r²SCAN+rVV10//rev-vdW-DF2 gives the reaction Ru(C2H5)Cp(CO)2* → Ru(CH3CH)Cp(CO)2* + H* on Ru(10-15) precovered with 8.9 O per nm² (1.69 nm² cell) (remark: the same calculation in rev-vdW-DF2 missed its lab check on clean surfaces' barriers; the layer has a lower arrangement that the search missed; the layer rearranges into a higher form than its reference, and a lower one may exist; the search may have missed a lower arrangement of the layer; any barrier to entering the layer is left out) an apparent activation barrier, referenced to the gas-phase reactant of -1.20 eV.
PBEsol on HSE06 geometries gives Ag on Si's site in zinc-blende SiGe in F-43m (an ordered alloy, charge +1, spin 1, about Cs symmetry, nucleus: Si with 4 Ge at 2.37 to 2.40 Å, 4.72 Å from the atom with the most spin, mean of 2 alike) (remark: the isotropic part lacks core polarization) a ²⁹Si a_iso of -2.83 MHz and an anisotropic ²⁹Si hyperfine constant b (A∥ = a + 2b) of -1.86 MHz.